Computed values

## Sr$_2$Cu(PO$_4$)$_2$ (space group C2/m, #12)
r2SCAN+U results
net moment: 0.00 μB per atom

## Mg$_2$Rh$_2$AgZn$_5$ (space group P4/mbm, #127)
r²SCAN results
mean Bader charge (Mg): 1.57 e
mean Bader charge (Rh): -1.47 e
mean Bader charge (Ag): -0.31 e
mean Bader charge (Zn): 0.02 e

## Zr$_8$C$_3$Sb$_2$N$_3$ (space group P$\bar{3}$m1, #164)
r²SCAN results
shear modulus: 87.5 GPa
Young's modulus: 227 GPa
Poisson ratio: 0.30
density: 7.26 g/cm³
hydrostatic bulk modulus: 185 GPa
universal anisotropy index: 0.36

## RbKGeI$_4$ (space group I4mm, #107)
r2SCAN+rVV10 results
hole mass (in the ab plane): 0.080 m_e

## Sr2Mg(BO3)2 (space group C2/m)
r²SCAN results
energy of formation: -3.05 eV per atom

## Mg$_2$Al$_3$Si$_2$ (space group C2/m, #12)
r²SCAN results
states at the Fermi level: 0.30 per eV per atom

## TiCoPt (space group Cmcm, #63)
r²SCAN results
field gradient Vzz (Ti): -1.48 ×10²¹ V/m²
field gradient's asymmetry (Ti): 0.54
quadrupole coupling size (Ti): 8.84 MHz
highest NQR line (Ti): 1.84 MHz
field gradient Vzz (Co): 2.77 ×10²¹ V/m²
field gradient's asymmetry (Co): 0.46

## inverse spinel Mg$_2$SnO$_4$ (space group Imma, #74)
r²SCAN results
bulk modulus: 147 GPa

## Cs$_2$Zn$_3$AcF$_{12}$ (space group R$\bar{3}$m, #166)
r²SCAN results
nearest neighbours (Zn–F): 1.96 Å
nearest neighbours (Ac–F): 2.50 Å
nearest neighbours (Cs–F): 2.87 Å

## MgZr3C (space group Cmcm)
r²SCAN results
reflectance (450 nm): 41 %
reflectance (550 nm): 40 %
reflectance (633 nm): 51 %
reflectance (650 nm): 53 %

## Y$_2$As$_4$O$_9$ (space group P$\bar{1}$, #2)
r²SCAN results
bulk modulus: 42 GPa

## KRhVS$_3$ (space group P2$_1$/m, #11)
r2SCAN shifted to the HSE06 gap results
refractive index at 589 nm (nearly perpendicular to the ab plane): 3.45
refractive index at 589 nm (along b): 2.39
refractive index at 589 nm (at 9° from a): 2.93